First-principles data

compound; system; functional; remark; result
non-crystalline In–Ga–Zn oxide with [In]:[Ga]:[Zn] = 3:2:1; "In atom (bonded to 4 O; to 5 O without the defect; 3.04 Å from the defect) at an O vacancy holding two H (charge 0; as two H on metals; the missing O was bonded to 2 In, 1 Ga and 1 Zn; nearest metals Zn at 1.9 Å, Ga at 2.1 Å, In at 2.5 Å, In at 3.1 Å and In at 3.6 Å)"; LAK on r²SCAN geometries; "such values missed their lab check, which had only other elements; a learned potential made the glass; the sign means little, as η is near 1"; QCC C_Q for In-115 -195 MHz
melt-quenched amorphous InGaZnO₄ (quench rate 270 K/ps); "In atom (bonded to 6 O; 3.93 Å from the defect) at an O vacancy holding one H (charge +1; as H on metal; the missing O was bonded to 1 In and 2 Zn; nearest metals Zn at 1.8 Å, In at 2.2 Å, Zn at 2.3 Å, In at 2.8 Å and Ga at 3.1 Å)"; HSE06 on r²SCAN geometries; "such values missed their lab check, which had only other elements; a learned potential made the glass; includes a lasting rearrangement of the glass"; QCC C_Q for In-115 -226 MHz
non-crystalline In–Ga–Zn oxide with [In]:[Ga]:[Zn] = 2:2:1; "In atom (bonded to 5 O; 3.29 Å from the defect) at interstitial H (charge +1; as a hydroxyl; nearest metals Zn at 2.5 Å, Zn at 2.7 Å, Ga at 2.8 Å, In at 2.8 Å and In at 2.9 Å)"; DFT-r2SCAN; "such values missed their lab check, which had only other elements; a learned potential made the glass"; "QCC C_Q for In-115 148 MHz; asymmetry parameter η of the electric field gradient tensor 0.55"
In₂O₃ (amorphous); "In atom (bonded to 6 O; 3.52 Å from the defect) at an O vacancy holding two H (charge +2; as one H on metal and a hydroxyl; the missing O was bonded to 4 In; nearest metals In at 2.0 Å, In at 2.1 Å, In at 2.7 Å, In at 2.8 Å and In at 3.8 Å)"; DFT-r2SCAN; "such values missed their lab check, which had only other elements; a learned potential made the glass"; "QCC C_Q for In-115 -80 MHz; asymmetry parameter η of the electric field gradient tensor 0.22"
non-crystalline In–Ga–Zn oxide with [In]:[Ga]:[Zn] = 5:1:3; "In atom (bonded to 5 O and 1 H; to 5 O without the defect; 1.91 Å from the defect) at interstitial H (charge -1; as H on metal; nearest metals In at 1.9 Å, In at 1.9 Å, In at 2.5 Å, In at 2.8 Å and Zn at 3.3 Å)"; DFT-r2SCAN; "such values missed their lab check, which had only other elements; a learned potential made the glass; usually not the lowest form at this charge"; "QCC C_Q for In-115 171 MHz; asymmetry parameter η of the electric field gradient tensor 0.63"
amorphous In-Ga-Zn oxide (In:Ga:Zn = 2:1:3); "In atom (bonded to 6 O; to 5 O without the defect; 3.81 Å from the defect) at an O vacancy holding two H (charge 0; as two H on metals; the missing O was bonded to 1 In and 2 Zn; nearest metals Zn at 2.2 Å, In at 2.2 Å, Zn at 2.4 Å, In at 2.9 Å and Zn at 3.2 Å)"; DFT-r2SCAN; "such values missed their lab check, which had only other elements; a learned potential made the glass; the sign means little, as η is near 1"; "QCC C_Q for In-115 161 MHz; asymmetry parameter η of the electric field gradient tensor 0.91"
non-crystalline In–Ga–Zn oxide with [In]:[Ga]:[Zn] = 3:1:2; "In atom (with a share of the trapped electrons; neighbours O at 2.09, 2.23 and 2.27 Å; nearest metal In at 2.90 Å; 3.72 Å from the defect) at interstitial H (charge -1; as a hydroxyl; nearest metals Zn at 2.3 Å, Ga at 2.4 Å, Zn at 2.7 Å, In at 2.8 Å and Ga at 2.8 Å)"; DFT-r2SCAN; "such values missed their lab check, which had only other elements; a learned potential made the glass; it may ionize in a larger cell; metals trap two of the electrons, and in HSE06 such forms are almost never as stable as charge +1; includes a lasting rearrangement of the glass"; "QCC C_Q for In-115 -284 MHz; asymmetry parameter η of the electric field gradient tensor 0.40"
non-crystalline In–Ga–Zn oxide with [In]:[Ga]:[Zn] = 10:1:1; "In atom (bonded to 4 O; 3.05 Å from the defect) at an O vacancy holding one H (charge -1; as H on metal; the missing O was bonded to 3 In; nearest metals In at 2.1 Å, In at 2.1 Å, In at 3.1 Å, In at 3.6 Å and Ga at 3.7 Å)"; LAK on r²SCAN geometries; "such values missed their lab check, which had only other elements; a learned potential made the glass; it may ionize in a larger cell; metals trap two of the electrons, and in HSE06 such forms are almost never as stable as charge +1; includes a lasting rearrangement of the glass"; QCC C_Q for In-115 261 MHz
non-crystalline In–Ga–Zn oxide with [In]:[Ga]:[Zn] = 5:1:6; "In atom (bonded to 5 O; 3.70 Å from the defect) at interstitial H (charge +1; as a hydroxyl; nearest metals Zn at 2.5 Å, In at 2.5 Å, Ga at 2.6 Å, Zn at 2.7 Å and Zn at 3.0 Å)"; LAK on r²SCAN geometries; "such values missed their lab check, which had only other elements; a learned potential made the glass; includes a lasting rearrangement of the glass"; QCC C_Q for In-115 -265 MHz
amorphous indium gallium oxide with an atomic In:Ga ratio of 1:1; "In atom (bonded to 5 O; 3.85 Å from the defect) at an O vacancy (charge 0; the missing O was bonded to 2 In and 1 Ga; nearest metals Ga at 1.5 Å, In at 1.7 Å, In at 2.7 Å, Ga at 3.1 Å and Ga at 3.2 Å)"; LAK on r²SCAN geometries; "such values missed their lab check, which had only other elements; a learned potential made the glass"; QCC C_Q for In-115 -184 MHz
non-crystalline In–Ga–Zn oxide with [In]:[Ga]:[Zn] = 1:2:1; "In atom (bonded to 6 O; 2.63 Å from the defect) at interstitial H (charge -1; as a hydroxyl; nearest metals Ga at 2.3 Å, In at 2.4 Å, Ga at 2.6 Å, Zn at 2.6 Å and In at 2.6 Å)"; LAK on r²SCAN geometries; "such values missed their lab check, which had only other elements; a learned potential made the glass; metals trap two of the electrons, and in HSE06 such forms are almost never as stable as charge +1; includes a lasting rearrangement of the glass"; QCC C_Q for In-115 119 MHz
non-crystalline In–Ga–Zn oxide with [In]:[Ga]:[Zn] = 4:1:1; "In atom (bonded to 5 O; 3.57 Å from the defect) at interstitial H (charge -1; as H on metal; nearest metals In at 1.8 Å, In at 2.0 Å, In at 2.4 Å, In at 3.2 Å and In at 3.6 Å)"; LAK on r²SCAN geometries; "such values missed their lab check, which had only other elements; a learned potential made the glass; the structure isn't a minimum in HSE06; usually not the lowest form at this charge; includes a lasting rearrangement of the glass"; QCC C_Q for In-115 198 MHz
non-crystalline In–Ga–Zn oxide with [In]:[Ga]:[Zn] = 4:2:3; "In atom (bonded to 6 O; 3.80 Å from the defect) at interstitial H (charge -1; as H on metal; nearest metals Zn at 1.7 Å, Zn at 1.8 Å, In at 2.4 Å, In at 3.2 Å and Ga at 3.2 Å)"; DFT-r2SCAN; "such values missed their lab check, which had only other elements; a learned potential made the glass; usually not the lowest form at this charge; includes a lasting rearrangement of the glass"; "QCC C_Q for In-115 130 MHz; asymmetry parameter η of the electric field gradient tensor 0.33"
non-crystalline In–Ga–Zn oxide with [In]:[Ga]:[Zn] = 1:1:4; "In atom (bonded to 5 O; 2.57 Å from the defect) at interstitial H (charge +1; as a hydroxyl; nearest metals Zn at 2.5 Å, In at 2.6 Å, Ga at 2.7 Å, In at 2.8 Å and Zn at 2.9 Å)"; LAK on r²SCAN geometries; "such values missed their lab check, which had only other elements; a learned potential made the glass"; QCC C_Q for In-115 -237 MHz
non-crystalline In–Ga–Zn oxide with [In]:[Ga]:[Zn] = 2:1:1; "In atom (bonded to 5 O; 3.30 Å from the defect) at interstitial H (charge +1; as a hydroxyl; nearest metals Ga at 2.5 Å, In at 2.7 Å, In at 3.0 Å, In at 3.3 Å and Zn at 3.5 Å)"; HSE06 on r²SCAN geometries; "such values missed their lab check, which had only other elements; a learned potential made the glass"; QCC C_Q for In-115 240 MHz
amorphous indium gallium oxide with an atomic In:Ga ratio of 1:2; In atom (bonded to 6 O at 2.05 to 2.24 Å), undefected host, quenched structure no. 2; LAK on r²SCAN geometries; "such values missed their lab check, which had only other elements; a learned potential made the glass; the sign means little, as η is near 1"; QCC C_Q for In-115 -182 MHz